Computed values

SrCoOS (space group Pmmm) by revPBE -> E_f -1.18 eV atom⁻¹
cubic intermetallic Mo₃Ag (space group Pm3̄n) by DFT (PBE) -> E_f 0.38 eV atom⁻¹
hexagonal BiAs (bismuth arsenide) (space group P6₃/mmc) by DFT (PBE) -> E_f 0.07 eV atom⁻¹
Hg2BiBr (space group R3m) by PBE+D3(BJ) -> E_f -0.09 eV atom⁻¹
monoclinic HfTi₂TaN₄ (hafnium titanium tantalum nitride) (space group P2/m) by AM05 -> E_f -1.87 eV atom⁻¹
ε-O₅PV (space group Cc) by DFT (PBEsol) -> E_f -2.34 eV atom⁻¹ [expt.: O5PV (phase not stated): formation enthalpy -1658.5 kJ/mol, or -2.4556 eV/atom (298 K)]
LaBiAl2O6 (space group Imm2) by rSCAN (remark: doubtful: it includes the strain energy of another functional's geometry) -> E_f -3.01 eV atom⁻¹
hexagonal NbP (niobium phosphide) (space group P6₃/mmc), starting model isostructural with NiAs by PET-OMAD-S (machine-learned potential) -> E_f -1.04 eV atom⁻¹